## Mn(SO4)Cl (space group #15)
r2SCAN+U results
energy above the hull (EAH): 14 meV/atom
mass density: 3.12 g/cm^3